ordered Rb₀.₅Li₀.₅Cl(100) surface in P4/nmm, 4.7 Å film
functional: HSE06
mean nearest-neighbour (NN) spacing: 2.532 Å
film thickness (nucleus to nucleus): 2.657 Å
minimum interatomic distance: 2.287 Å

MgTi₂C(112̄0) surface in R3̄m, 6.1 Å film
functional: r2SCAN
mean nearest-neighbour (NN) spacing: 2.266 Å
film thickness (nucleus to nucleus): 4.503 Å
minimum interatomic distance: 1.948 Å

Al3As2Sb in Pmn21, (100) surface, 12.4 Å film
functional: HSE06
mean nearest-neighbour (NN) spacing: 2.480 Å
film thickness (nucleus to nucleus): 11.29 Å
minimum interatomic distance: 2.421 Å

TaPt₈(001) surface in I4/mmm, 7.8 Å film
functional: r2SCAN
mean nearest-neighbour (NN) spacing: 2.689 Å
film thickness (nucleus to nucleus): 5.870 Å
minimum interatomic distance: 2.645 Å

TaVWSi₆(010) surface in Fmm2, 7.9 Å film
functional: r2SCAN
mean nearest-neighbour (NN) spacing: 2.484 Å
film thickness (nucleus to nucleus): 6.320 Å
minimum interatomic distance: 2.444 Å

Co₄PtNi₈(100) surface in C2/m, 7.8 Å film
functional: r2SCAN
mean nearest-neighbour (NN) spacing: 2.408 Å
film thickness (nucleus to nucleus): 7.249 Å
minimum interatomic distance: 2.341 Å

Co₂ZnSi(110) surface in P4/mmm, 7.6 Å film
functional: r2SCAN
mean nearest-neighbour (NN) spacing: 2.339 Å
film thickness (nucleus to nucleus): 5.920 Å
minimum interatomic distance: 2.259 Å

Sc₄RhPd₂Au(101̄0) surface in R3̄m, 6.7 Å film
functional: r2SCAN
mean nearest-neighbour (NN) spacing: 2.688 Å
film thickness (nucleus to nucleus): 5.338 Å
minimum interatomic distance: 2.595 Å

ScPd₂Sn, (101̄0)-oriented slab, about 12 Å thick (on the ordered crystal's own axes), with Ni for the outermost Pd
functional: PBEsol
mean nearest-neighbour (NN) spacing: 2.549 Å
thickness d from the bottommost to the topmost atom: 9.478 Å
shortest interatomic distance between a substituted site and the remainder of the film: 2.470 Å

Si₄CGe₃(100) surface in I4̄2m, 5.2 Å film
functional: r2SCAN
mean nearest-neighbour (NN) spacing: 2.118 Å
film thickness (nucleus to nucleus): 3.451 Å
minimum interatomic distance: 1.934 Å

Sr2Pd2Bi3 in C2/m, (100) surface, 10.6 Å film
functional: r2SCAN
mean nearest-neighbour (NN) spacing: 2.850 Å
film thickness (nucleus to nucleus): 8.709 Å
minimum interatomic distance: 2.755 Å

NbCrGaC(112̄0) surface in P6₃mc, 6.0 Å film
functional: PBEsol
mean nearest-neighbour (NN) spacing: 2.089 Å
film thickness (nucleus to nucleus): 4.598 Å
minimum interatomic distance: 1.849 Å